Mg-Hf-In compound MgHf₂In₃ (No. 65), Al_Mg defect, 1 in 6 by rev-vdW-DF2 → average DOS within approximately ±0.4 eV of the Fermi level 0.398 states/eV per atom
lanthanum cobalt antimonide LaCoSb₂ (No. 129), (101) slab, 8.0 Å film by HSE03 → average DOS within approximately ±0.2 eV of the Fermi level 0.217 states/eV per atom, near-EF spin polarization 14.31 %, maximum site-projected spin moment 1.845 μB